Calculated properties

| Compound | Space group | Method | Remark | Result |
|---|---|---|---|---|
| TiPdAgAl | F-43m | r2SCAN | - | number of electrons in occupied 3p states per Al atom 2.7; DOS-weighted average of E − E_F over occupied Al 3p states -3.18 eV |
| MgRhAg | P3m1, No. 156 | r2SCAN | - | intraband plasma frequency 4.25 eV; RMS Fermi velocity 4.96 ×10⁵ m/s; interconnect figure of merit ρλ 15.7 ×10⁻¹⁶ Ω m²; minimum plasma energy ħω_p 3.91 eV; maximum Drude plasma frequency 4.41 eV; ρ × λ (best axis) 15.5 ×10⁻¹⁶ Ω m² |
| Sr₂ScIr₄Ge₃ | P-4m2, No. 115 | r2SCAN | - | maximum ρλ over the transport axes 28.5 ×10⁻¹⁶ Ω m² |
| α′-calcium borohydride | - | r2SCAN | - | B–H nearest-neighbor distance 1.21 Å; Ca–H nearest-neighbor distance 2.31 Å |
| CsPrMo2O8 | Pccm | r2SCAN shifted to the HSE06 gap | 4f levels left out | absorption threshold for vertical transitions at α = 1 μm⁻¹ 5.42 eV; calculated onset energy in excess of the band gap E_g 0.32 eV; absorption threshold for vertical transitions at α = 10 μm⁻¹ 5.55 eV; optical absorption coefficient for vertical transitions at a wavelength of 589 nm 0.00 per μm; ideal solar conversion efficiency of a 0.5 micron thick PV cell without phonon-assisted absorption 0.0 % |
| Y2Ir2Al3 | C2/m | r2SCAN | - | average volume per atom 19.1 Å^3/atom |
| K2Tl3NpS6 | C2/m | HSE06 | - | calculated VBM–CBM gap 1.70 eV |
| La₆ZnGa₃ | P2₁/m, No. 11 | r2SCAN | - | zz component of the Zn electric-field-gradient tensor in its principal axis system 1.87 ×10²¹ V/m²; Zn quadrupolar asymmetry parameter η_Q 0.91; modulus of the zinc nuclear quadrupole coupling e²Qq/h 5.53 MHz; highest-frequency Zn NQR line 1.48 MHz |
| In3AsTeSe2 | Cm | r2SCAN+rVV10 shifted to the HSE06 gap | - | calculated onset energy in excess of the band gap E_g 0.24 eV; absorption threshold for vertical transitions at α = 10 μm⁻¹ 2.48 eV; optical absorption coefficient for vertical transitions at a wavelength of 589 nm 5.5 per μm; ideal solar conversion efficiency of a 0.5 micron thick PV cell without phonon-assisted absorption 27.0 % |
| BaLa₂In₂S₇ | Pbam, No. 55 | r2SCAN shifted to the HSE06 gap | - | refractive index along the a axis at 589 nm 2.67; refractive index for 589 nm light polarised parallel to the b-axis 2.69; n (E ∥ c, λ = 589 nm) 2.67 |
| Ba2Ag3Ge | Pmm2 | r2SCAN | - | ⟨V_Bader⟩(Ba) 29.2 Å3; ⟨V_Bader⟩(Ag) 29.7 Å3; ⟨V_Bader⟩(Ge) 29.9 Å3 |
| ScAg5Zn2 | Amm2 | r2SCAN | - | nearest-neighbour Ag–Ag distance 2.83 Å; Ag–Zn nearest-neighbor distance 2.84 Å; Sc–Ag nearest-neighbor distance 2.87 Å |